* Mn substituting for Si at the Σ9 (221)[1-10] symmetric tilt grain boundary in fluorite CoSi2, one solute atom per 1.27 nm²: RPBE (remark: not checked against measurements; the solute relaxes over 1 Å off that site) E_seg,min (from a substitutional site in bulk CoSi2, negative if bound) -0.92 eV
* P substituting for Co at the coincidence interface of Si-terminated CoSi2(111) with bcc Ta(110), substituting on the most open Co site, one solute atom per 1.22 nm², matched at 5:8 surface cells, rotated by 24.7°, Ta strained by 0.5% and -1.5%: r2SCAN (remark: not checked against measurements; an idealized interface, with no sites tried inside the Ta) ΔE_seg from a substitutional site in bulk CoSi2 (negative = attractive) 0.24 eV
* Cu in place of Si at the coincident-lattice interface between the Si-terminated (111) face of CoSi2 and the N-terminated (000-1) face of wurtzite AlN, substituting on the most open Si site, one solute atom per 1.10 nm², matched at 9:13 surface cells, rotated by 13.9°, AlN strained by 0.7% and 0.7%: r2SCAN (remark: not checked against measurements; an idealized interface, with no sites tried inside the AlN) ΔE_seg from a substitutional site in bulk CoSi2 (negative = attractive) -0.54 eV